{"compound": "BaSrCa₂Se₄(1 1 1)", "space_group": "P2/m, No. 10", "system": "outermost layer BaSrCa₂Se₄, subsurface BaSrCa₂Se₄, from the bulk band edges", "method": "r2SCAN+rVV10", "ionization energy [eV]": 4.70}
{"compound": "MgZnSe₂", "space_group": "Pmn2₁, No. 31", "system": "magnesium antisite on the zinc site, at the allowed chemical potentials that minimize its formation energy", "method": "r2SCAN+rVV10 with HSE06 band edges", "ΔE_f(q = 0) with the Fermi energy at the VBM [eV]": -0.02}
{"compound": "Mn0.733Sc0.267Ni", "space_group": "Pm-3m", "system": "random alloy", "method": "r²SCAN", "ΔE_f [eV atom⁻¹]": -0.31}
{"compound": "Hf5C4N", "space_group": "Immm", "system": "dilute Al solute", "method": "r²SCAN", "remark": "it replaces Hf; with a chemical potential of -2.23 eV for the replaced atom", "solution enthalpy referenced to the pure solute element [eV]": 0.97}
{"compound": "Ba₂GeTe₂Se₂", "space_group": "P2₁/m, No. 11", "system": "fluorine replacing tellurium, Wyckoff position 2e (0.61, 0.25, 0.91), at the chemical potential limit most favorable to the defect", "method": "r2SCAN+rVV10 with HSE06 band edges", "ΔE_f(q = +1) with the Fermi energy at the VBM [eV]": 0.76, "ΔE_f(q = 0) with the Fermi energy at the VBM [eV]": 1.48, "ΔE_f(q = -1) with the Fermi energy at the VBM [eV]": 2.24}
{"compound": "MgZn₂(AsO₄)₂", "space_group": "P2₁/c, No. 14", "system": "nitrogen replacing oxygen, Wyckoff position 4e (0.21, 0.57, 0.14), at the chemical potential limit most favorable to the defect", "method": "r2SCAN with HSE06 band edges", "remark": "further charges may be stable", "ΔE_f(q = 0) with the Fermi energy at the VBM [eV]": 3.71, "ΔE_f(q = -1) with the Fermi energy at the VBM [eV]": 6.51}
{"compound": "beta-GeS2", "space_group": "P21/c", "system": "As on Ge's site, site 4e at 0.34 0.5 0.7", "method": "r2SCAN+rVV10 with HSE06 band edges", "number of unpaired electrons (q = +1)": 0.00, "number of unpaired electrons (q = 0)": 1, "number of unpaired electrons (q = -1)": 0.00}
{"compound": "N-Nb₂O₅(2 0 1̄)", "system": "outermost layer O (out of NbO), subsurface Nb (out of NbO₂), 2 O (out of NbO₂), Nb (out of NbO) and 2 O, from the bulk band edges", "method": "HSE06", "ionization energy [eV]": 6.92, "measured": "Nb2O5 (phase not stated): ionisation energy 7.79 eV"}
{"compound": "MgGaF5", "space_group": "C2221", "system": "(001) surface, ending in half a plane of F over F", "method": "r²SCAN", "surface energy [J/m2]": 0.81}
{"compound": "BaPdSn₃(1 1 2)", "space_group": "I4mm, No. 107", "system": "outermost layer Pd, subsurface BaSn₂ and, on the other side, outermost layer Sn, subsurface BaSn₂", "method": "r²SCAN", "average surface energy of the two slab faces [J/m2]": 0.63, "average tensile surface stress (τ_11 + τ_22)/2 [N/m]": 0.4}
{"compound": "4H-SiC", "system": "germanium replacing silicon next to a silicon antisite on the carbon site", "method": "HSE06", "remark": "Ge_Si–Si_C(+1) can rearrange into a lower defect", "binding energy of the complex for Ge_{Si}⁰ + Si_{C}⁺ → (Ge_{Si}-Si_{C})⁺ (isolated defects minus complex) [eV]": 0.10}
{"compound": "rutile SnO₂", "space_group": "P4₂/mnm, No. 136", "system": "yttrium replacing tin", "method": "r2SCAN with HSE06 band edges", "remark": "further charges may be stable", "ZPL (e⁻ capture at q = 0) [eV]": 1.97, "Franck-Condon shift d_FC for capture of an electron by a center of charge 0 [eV]": 1.07, "mean phonon energy ħω for electron capture at q = 0 [meV]": 50, "lower-bound Huang-Rhys factor for capture of an electron by the defect with charge 0": 21.3, "classical energy barrier to non-radiative electron capture by the defect in charge state 0 [eV]": 0.19, "peak emission energy E_em for electron capture at charge 0 (if radiative) [eV]": 0.90}
{"compound": "Ag2W2O7", "space_group": "P-1", "system": "interstitial H", "method": "DD-RSH-CAM", "ε(+/0) − E_v [eV]": 3.16, "E_c − ε(+/0) [eV]": 0.83, "ε(0/−) − E_v [eV]": 3.41, "E_c − ε(0/−) [eV]": 0.58}
{"compound": "Al4B6O15", "space_group": "R3", "system": "interstitial H, in the growth that favours it most", "method": "r2SCAN with HSE06 band edges", "ΔE_f(q = +1) with the Fermi energy at the VBM [eV]": -2.02, "ΔE_f(q = -1) with the Fermi energy at the VBM [eV]": 5.83}
{"compound": "galena (PbS)", "space_group": "Fm3̄m, No. 225", "system": "phosphorus replacing sulfur, at the allowed chemical potentials that minimize its formation energy", "method": "r2SCAN+rVV10 with HSE06 band edges", "ΔE_f(q = +1) with the Fermi energy at the VBM [eV]": 1.38, "ΔE_f(q = 0) with the Fermi energy at the VBM [eV]": 0.69, "ΔE_f(q = -1) with the Fermi energy at the VBM [eV]": 0.69}
{"compound": "huntite (CaMg₃(CO₃)₄)", "system": "oxygen interstitial", "method": "r2SCAN with HSE06 band edges", "remark": "further charges may be stable", "ε(0/−) − E_v [eV]": 2.37, "E_c − ε(0/−) [eV]": 4.67, "ε(−/2−) − E_v [eV]": 3.25, "E_c − ε(−/2−) [eV]": 3.79}
{"compound": "LiNbO3-type LiTaO₃", "system": "fluorine replacing oxygen, at the allowed chemical potentials that minimize its formation energy", "method": "r2SCAN with HSE06 band edges", "remark": "further charges may be stable", "ΔE_f(q = +1) with the Fermi energy at the VBM [eV]": -3.81}
{"compound": "CaSiTeO₆(112̄2)", "space_group": "P312, No. 149", "system": "outermost layer O, subsurface O", "method": "r²SCAN", "surface energy [J/m2]": 1.19}
{"compound": "olivine-type Mg₂SiSe₄", "system": "lithium replacing magnesium, crystallographic site 4c, frac. coords. [0.23, 0.25, 0.49]", "method": "r2SCAN with HSE06 band edges", "remark": "further charges may be stable", "ZPL (e⁻ capture at q = 0) [eV]": 2.65, "Franck-Condon shift d_FC for capture of an electron by a center of charge 0 [eV]": 0.50, "mean phonon energy ħω for electron capture at q = 0 [meV]": 31, "lower-bound Huang-Rhys factor for capture of an electron by the defect with charge 0": 16.2, "classical energy barrier to non-radiative electron capture by the defect in charge state 0 [eV]": 2.31, "peak emission energy E_em for electron capture at charge 0 (if radiative) [eV]": 2.15}
{"compound": "WS₂", "space_group": "P6̄m2, No. 187", "system": "niobium replacing tungsten, at (0, 0, 0) on Wyckoff site 1a, growth optimized to form this defect", "method": "r2SCAN+rVV10 with HSE06 band edges", "remark": "further charges may be stable", "E_form (E_F at midgap) [eV]": -0.41}
{"compound": "beta-Ga2Se3", "space_group": "Cc", "system": "interstitial Ga", "method": "r2SCAN with HSE06 band edges", "number of unpaired electrons (q = +3)": 0.00, "number of unpaired electrons (q = +1)": 0.00, "number of unpaired electrons (q = 0)": 1, "number of unpaired electrons (q = -1)": 0.00}
{"compound": "V2P4S13", "space_group": "P-1", "system": "(001) surface, ending in S over S", "method": "r2SCAN+rVV10", "μ_loc (topmost V atoms) [Bohr magnetons]": 1.63}
{"compound": "Zr₄C₃O(2 0 1)", "space_group": "Cmmm, No. 65", "system": "outermost layer Zr₄C₃O, subsurface Zr₄C₃O", "method": "r²SCAN", "work function [eV]": 2.86}
{"compound": "ScPdPtGa(1 0 0)", "space_group": "F4̄3m, No. 216", "system": "outermost layer PdPt, subsurface ScGa and, on the other side, outermost layer ScGa, subsurface PdPt", "method": "r²SCAN", "average surface energy of the two slab faces [J/m2]": 1.67, "average tensile surface stress (τ_11 + τ_22)/2 [N/m]": 2.7}
{"compound": "Y6MoO12", "space_group": "R-3", "system": "O migration by the vacancy mechanism, charge: -2, path: the easiest", "method": "HSE06 on a learned potential's paths", "remark": "In the semilocal functional, the barrier in all three directions came out 0.07 eV below that of the easiest path, which can't be so. The two calculations differ in their size corrections or in the hops that they took to DFT, and both are that unsure. HSE06's barrier rests on the same search, and may be as unsure", "E_m [eV]": 0.77}
{"compound": "RuAl2", "space_group": "Fddd", "system": "(010) surface, ending in Al over Ru", "method": "r²SCAN", "work function [eV]": 4.86}
{"compound": "SrSnO₃", "space_group": "Cmcm, No. 63", "system": "nickel replacing tin", "method": "r2SCAN with HSE06 band edges", "remark": "further charges may be stable", "emission linewidth at 300 K for hole capture by the -1 charge state [eV]": 0.56}
{"compound": "L10 TiAl", "system": "dilute Ge solute", "method": "r²SCAN", "remark": "it replaces Al; with a chemical potential of -0.74 eV for the replaced atom", "solution enthalpy referenced to the pure solute element [eV]": -0.98}
{"compound": "monoclinic HfO2", "space_group": "P21/c", "system": "S on O's site next to S on O's site", "method": "HSE06", "remark": "the host may rearrange around S_O–S_O(+8); S_O–S_O(+8) may not be converged; a level of S_O–S_O may be missing", "metastable ε(8+/7+) − E_v [eV]": 1.34, "metastable E_c − ε(8+/7+) [eV]": 4.35}
{"compound": "TlRe₃Se₄Cl₂", "space_group": "P1̄, No. 2", "system": "rhenium vacancy, site multiplicity 2, Wyckoff letter i, coordinates 0.28, 0.42, 0.02", "method": "r2SCAN+rVV10 with HSE06 band edges", "emission linewidth at 300 K for hole capture by the -2 charge state [eV]": 0.29}
{"compound": "Sr₂RhSbO₆", "space_group": "P2₁/c, No. 14", "system": "nitrogen replacing oxygen, Wyckoff position 4e at (0.32, 0.01, 0.26)", "method": "r2SCAN with HSE06 band edges", "remark": "further charges may be stable", "ε(0/−) − E_v [eV]": 1.69, "E_c − ε(0/−) [eV]": 0.33}
{"compound": "Mg₃Sn₂O₇(1 0 0)", "space_group": "Cmc2₁, No. 36", "system": "outermost layer O, subsurface Mg", "method": "r²SCAN", "energy of occupied surface states above the valence band maximum [eV]": 1.19, "half the trace of the surface stress tensor (tensile positive) [N/m]": -0.9}